formula  case  functional  remark  result
reaction H2* → 2 H* on Al-terminated RuAl(100) precovered with 3.7 N(CH3)2 per nm²  supercell area of 1.07 nm²  harmonic transition-state theory on RPBE//rev-vdW-DF2  the layer rearranges into a lower form than its reference; the layer has a lower arrangement that the search missed; counts from the reactant's rearranged layer  log10 of the forward rate constant in s⁻¹ (200 °C) -1.6; log10 of the forward rate constant in s⁻¹ (300 °C) 0.3; log10 of the forward rate constant in s⁻¹ (400 °C) 1.6
bond-breaking step that turns adsorbed CHOH into adsorbed COH plus hydrogen adatom on Hf/N-terminated HfN(100)  -  harmonic transition-state theory on r2SCAN+rVV10//rev-vdW-DF2  the same calculation in rev-vdW-DF2 missed its lab check on barriers  log10 of the forward rate constant in s⁻¹ (200 °C) 0.5; log10 of the forward rate constant in s⁻¹ (300 °C) 2.6; log10 of the forward rate constant in s⁻¹ (400 °C) 4.1; log10 of the backward rate constant in s⁻¹ (300 °C, per site at unit coverages) 4.1
reaction Ir(cod)(Cp)* → Ir(cyclo[CCH2CH2CHCHCH2CH2CH])(Cp)* + H* on Ir(211) precovered with 1.6 (Cp) per nm²  1.82 nm² cell, cod: 1,5-cyclooctadiene  harmonic transition-state theory on rev-vdW-DF2  this method missed its lab check on clean surfaces' barriers; an adsorbate's ring lies on the surface, and has nearly left its metal; the barrier may be far too high, as the path may not begin at the reactant's lowest pose; may be too fast, as any rise to the separated fragments isn't counted  log10 of the forward rate constant in s⁻¹ (200 °C) 6.5; log10 of the forward rate constant in s⁻¹ (300 °C) 7.6; log10 of the forward rate constant in s⁻¹ (400 °C) 8.5
(CH3)2NNH2(ad) → CH3N(CH2)NH2(ad) + H(ad) on EtCp/Rh(111) (EtCp precoverage 1.9 × 10¹⁴ cm⁻²)  supercell area of 1.57 nm²  harmonic transition-state theory on rev-vdW-DF2  this method missed its lab check on clean surfaces' barriers; may be too fast, as any rise to the separated fragments isn't counted  log10 of the forward rate constant in s⁻¹ (200 °C) 6.4; log10 of the forward rate constant in s⁻¹ (300 °C) 7.6; log10 of the forward rate constant in s⁻¹ (400 °C) 8.4
bond-breaking step that turns adsorbed CCHNH2 into adsorbed CCHNH plus hydrogen adatom on Co/Si-terminated CoSi2(110)  -  harmonic transition-state theory on rev-vdW-DF2  this method missed its lab check on barriers  log10 of the forward rate constant in s⁻¹ (200 °C) 2.5; log10 of the forward rate constant in s⁻¹ (300 °C) 4.1; log10 of the forward rate constant in s⁻¹ (400 °C) 5.2; log10 of the backward rate constant in s⁻¹ (300 °C, per site at unit coverages) 2.5
reaction SiH2Cl2* → SiH2Cl* + Cl* on Si-terminated MnP-type RhSi(011) (axes b < a < c) precovered with 4.4 CH2CHCH2 per nm²  supercell area of 1.58 nm²  harmonic transition-state theory on optB88-vdW//rev-vdW-DF2  the same calculation in rev-vdW-DF2 missed its lab check on clean surfaces' barriers; the barrier may be too high, as the path starts above the reactants' lowest state; the layer rearranges into a higher form than its reference, and a lower one may exist  log10 of the forward rate constant in s⁻¹ (200 °C) -16.1; log10 of the forward rate constant in s⁻¹ (300 °C) -11.3; log10 of the forward rate constant in s⁻¹ (400 °C) -7.9; log10 of the reaction probability per collision from the gas (300 °C, if the layer doesn't block it) -23.0
H2O2* → 2 OH* on O-precovered Mo(110) (10.7 O/nm²)  supercell area of 1.12 nm²  harmonic transition-state theory on r2SCAN+rVV10//rev-vdW-DF2  the same calculation in rev-vdW-DF2 missed its lab check on clean surfaces' barriers; an adsorbed state may be short-lived; the layer has a lower arrangement that the search missed; no saddle, as the path falls straight to the products  log10 of the forward rate constant in s⁻¹ (200 °C) 13.0; log10 of the forward rate constant in s⁻¹ (300 °C) 13.1; log10 of the forward rate constant in s⁻¹ (400 °C) 13.1
reaction Al(CH3CH(CH2)CH3)3Cl* → Al(CH3CH(CH2)CH3)2Cl* + CH3CH(CH2)CH3* on Al/Cu-terminated θ-CuAl2(101)  -  harmonic transition-state theory on optB88-vdW//rev-vdW-DF2  the same calculation in rev-vdW-DF2 missed its lab check on barriers  log10 of the forward rate constant in s⁻¹ (200 °C) 8.9; log10 of the forward rate constant in s⁻¹ (300 °C) 9.5; log10 of the forward rate constant in s⁻¹ (400 °C) 9.9; log10 of the backward rate constant in s⁻¹ (300 °C, per site at unit coverages) 2.6